DFT (PBEsol) predicts that CdSn2Se2Te (P3m1, no. 156) ((0001) biaxial strain, ε_∥ = +3%, ε_⊥ = 0) has an E_strain of 17.67 meV atom⁻¹ and an average of the two in-plane principal stresses (tension taken as positive) of 3.374 GPa. DFT (r2SCAN) gives Ba2Bi2O2Te3 (C2/m) an average distance from Bi to the nearest atom of 2.106 Å. PET-MAD-S 1.6 (machine-learned potential) gives RuCuSn (P4/nmm, no. 129) a second-order elastic constant C44 of 75.60 GPa and a Hill-averaged Poisson ratio of 0.336. rSCAN gives Be4ZnCdSe6 (P1, no. 1) (remark: doubtful: it includes the strain energy of another functional's geometry) an energy of mixing ΔE_mix (reference states: Be2ZnSe3 and Be2CdSe3, both in space group Cc) of 5.701 meV atom⁻¹. DFT (PBEsol) predicts that RbVN2 (I-42d, no. 122) has a formation energy from the elements of -0.8 eV/atom. DFT (PBEsol) gives Ag2Cu2InSn (I4mm, no. 107) a lowest zone-centre optic mode frequency (negative when imaginary) of 64.83 cm^-1. rVV10 predicts that InGaSe2Te (Cm) (-2.25% biaxial strain in the (001) plane) (remark: without LO-TO splitting) has a top zone-centre optical mode of 274 cm^-1. hybrid DFT (HSE06) predicts that LaAuSO2 (P21, no. 4) (-3.6% (001) biaxial strain) has a lowest zone-centre optic mode frequency (negative when imaginary) of 49.38 cm^-1.